First-principles data

bond scission of adsorbed H2O that gives OH* and H* on rhodium (100)
functional: optB88-vdW//rev-vdW-DF2
remark: the same calculation in rev-vdW-DF2 missed its lab check
activation energy from the adsorbed reactant: 0.66 eV
ETS − E(gas-phase reactant): 0.13 eV